DFT results

According to rev-vdW-DF2, CH2C(O)CHC(CH2)O on O/Ru(0001) at an O precoverage of 3.9 atoms/nm² (surface cell area 1.02 nm²) has a closest C(ads)–Ru(surf) contact of 2.16 Å, a closest O(ads)–Ru(surf) contact of 2.04 Å, a maximum C-C bond length within the adsorbate of 1.47 Å and a r_max(C–O), adsorbate-internal bonds of 1.33 Å.